r²SCAN run on CeAl2 (space group P6/mmm) finished: magnetic moment = 0.0 μB/atom
r2SCAN+rVV10 run on As₃Be₃La (space group #194) finished: magnetic moment = 0.0 μB/atom
r2SCAN+U run on CrO₁₂RuSr₄Tc₂ (space group #83) finished: magnetic moment = 0.0 μB/atom
GGA-PBE run on ZrPtSi (space group Pnma) finished: magnetic moment = 0.0 μB/atom
r2SCAN+rVV10 run on double perovskite BiCl₆Cs₂K finished: magnetic moment = 0.0 μB/atom
r²SCAN run on γ-Li₃O₄P finished: magnetic moment = 0.0 μB/atom
r2SCAN+U run on Cr₂F₆Rb (space group #62) finished: magnetic moment = 0.8 μB/atom
r2SCAN+U run on Mn₄Mo₃O₁₃ (space group #215) finished: magnetic moment = 0.0 μB/atom
r²SCAN run on Li₂MoO₄ (space group #2) finished: magnetic moment = 0.0 μB/atom
r²SCAN run on Zr3Ti2Cu3 (space group P63/mcm) finished: magnetic moment = 0.0 μB/atom
r2SCAN+rVV10 run on HgSb₂Te₅Tl₂ (space group #156) finished: magnetic moment = 0.0 μB/atom
r2SCAN+rVV10 run on Cl₄In₃Tl (space group #146) finished: magnetic moment = 0.0 μB/atom
GGA-PBE run on Ni₅Ti (space group #191) finished: magnetic moment = 0.2 μB/atom
r²SCAN run on Na₂NiO₇P₂ (space group #2) finished: magnetic moment = 0.0 μB/atom
r²SCAN run on Ca₂FeNiO₆ (space group #14) finished: magnetic moment = 0.4 μB/atom
r2SCAN+rVV10 run on Cd₃K₈Li₈S₁₁ (space group #156) finished: magnetic moment = 0.0 μB/atom